According to PET-OMAD-S (machine-learned potential), HgGeTe (Pmn21) has a lowest ω<sub>opt</sub>(Γ) (< 0 if imaginary) of 19.62 cm-1.

According to PBEsol+DMFT, MoSn<sub>2</sub>S<sub>5</sub>Se (P3m1) has a max. long-lived d moment (PM state) of 0.373 Bohr magnetons, a largest instantaneous d-shell magnetic moment of 1.917 Bohr magnetons and an effective mass enhancement of 1.336.

At the DFT-PBEsol level, Rh<sub>2</sub>MnSe<sub>6</sub> (C2/m) shows a mean Mn-site bond distance (CN = 6) of 2.406 Å.

At the TM level, AgSnBi (P-43m) (remark: doubtful: it includes the strain energy of another functional's geometry) shows a formation energy of 0.06 eV per atom.

According to DFT-r2SCAN, D022 VPt<sub>3</sub> (I4/mmm) (antiferromagnetic order between adjacent (001) planes) (remark: doubtful: it includes the strain energy of another functional's geometry) has an energy relative to the ferromagnetically initialized configuration of 2.17 meV per V atom.

At the DFT-r2SCAN level, Zr<sub>3</sub>NbAl<sub>2</sub>C<sub>2</sub> (P3m1) (ε<sub>biax</sub> = +2% in the (0001) plane, all other strains zero) shows a calculated band gap of 0.00 eV.

At the vdW-DF3-opt2 level, CaMg<sub>2</sub>Au<sub>2</sub> (I4/mmm) shows a calculated band gap of 0.00 eV.

According to PET-OMAD-S (machine-learned potential), β-Nb2C (P-31m) (-3% uniaxial strain along [11-20]) has a volume of 13.6 Å3/atom.

At the MACE-MPA-0 (machine-learned potential) level, PbCrF6 (I4/m) (remark: doubtful) shows a lowest ω<sub>opt</sub>(Γ) (< 0 if imaginary) of 24.47 cm-1.

At the DFT-r2SCAN level, CsLi<sub>2</sub>I<sub>3</sub> (P-4m2) shows an elastic constant C<sub>33</sub> of 20.28 GPa, an elastic constant C<sub>44</sub> of 8.65 GPa, a ν<sub>H</sub> of 0.291, a polycrystalline longitudinal elastic wave velocity v<sub>l</sub> of 2.490 km/s, a transverse wave speed c<sub>T</sub> in a polycrystalline solid of 1.351 km/s and a θ<sub>D</sub> from elastic constants of 133.3 K.

According to DFT-r2SCAN, In<sub>2</sub>B<sub>2</sub>As<sub>3</sub>Sb (Fmm2) has a volume of 21.7 Å3/atom.

At the DFT-r2SCAN level, W<sub>5</sub>Ge<sub>3</sub> (I4/mcm) (ε<sub>biax</sub> = -3% in the (001) plane, all other strains zero) shows a mean nearest-neighbour (NN) spacing of 2.507 Å, a smallest first-neighbour distance of germanium of 2.507 Å and a maximum first-shell bond length around germanium of 2.843 Å.